DFT (r2SCAN) gives N impurity at the Σ9 (221)[1-10] symmetric tilt grain boundary in face-centered cubic Cu (interstitial site of lowest energy, 1 impurity atom per 0.77 nm²) (remark: this method missed its lab check) an E_seg relative to an interstitial site in bulk Cu (negative if bound) of -0.58 eV.